| Compound | Functional | Remark | log10(k_∞/cm³ molecule⁻¹ s⁻¹) at 100 °C | log10(k_∞/cm³ molecule⁻¹ s⁻¹) at 200 °C | log10(k_∞/cm³ molecule⁻¹ s⁻¹) at 300 °C | log10(k_∞/cm³ molecule⁻¹ s⁻¹) at 400 °C |
|---|---|---|---|---|---|---|
| the gas-phase ligand exchange Mo(CH2CHCH2)Cp(CO)2 + AlH3 → MoH(CH2CHCH2)(CO)2 + AlH2Cp | transition-state theory with Eckart tunneling on PBE0-D3(BJ)//ωB97X-D3(BJ) | not checked against measurements; in ωB97M-V at 300 °C it's limited by the products' separation, so only an upper bound | -33.7 | -27.8 | -24.0 | -21.3 |